* wolframite-type scandium niobate (space group P2/c), substitutional potassium on the scandium site, 1 in every 8 substituted: HSE06 hybrid DFT lattice parameter a 4.825 Å, cell length b 5.735 Å, lattice parameter c 5.177 Å, average distance from the dopant site to its 6 nearest neighbors 2.508 Å, ΔV/V (per-atom volumes) 3.241 %
* Sr2Pt2Pd2P3 (space group I-4m2): r2SCAN meta-GGA lattice parameter a 4.212 Å, lattice parameter c 19.20 Å, mass density 8.495 g/cc, mean nearest-neighbour distance 2.565 Å, separation of the closest pair of atoms 2.354 Å
* MgCa2AsSb (space group Cmc2_1): r2SCAN meta-GGA lattice parameter a 4.407 Å, cell length b 16.54 Å, lattice parameter c 7.671 Å
* Rh7Ru5 (space group P2/m), substitutional gold on the rhodium site (next to 5 Rh and 7 Ru), 1 in every 14 substituted: r2SCAN meta-GGA lattice parameter a 5.384 Å, cell length b 3.797 Å, lattice parameter c 8.521 Å, average distance from the dopant site to its 12 nearest neighbors 2.742 Å, ΔV/V (per-atom volumes) 1.083 %
* tetragonal palladium sulfide, substitutional molybdenum on the palladium site (site 3 of 3), 1 in every 16 substituted: r2SCAN meta-GGA lattice parameter a 6.482 Å, lattice parameter c 6.694 Å, average distance from the dopant site to its 4 nearest neighbors 2.458 Å, ΔV/V (per-atom volumes) 1.128 %
* Sn3Te2S2 (space group P-1), substitutional selenium on the tellurium site, 1 in every 10 substituted: r2SCAN meta-GGA lattice parameter a 4.082 Å, cell length b 6.954 Å, lattice parameter c 7.879 Å, average distance from the dopant site to its 5 nearest neighbors 3.030 Å, ΔV/V (per-atom volumes) -0.698 %
* Ni2CoRb2S4 (space group Fmmm): r2SCAN meta-GGA lattice parameter a 5.856 Å, cell length b 9.856 Å, lattice parameter c 13.95 Å
* InSbCl6 (space group P312): r²SCAN+D3(BJ) lattice parameter a 6.597 Å, lattice parameter c 6.029 Å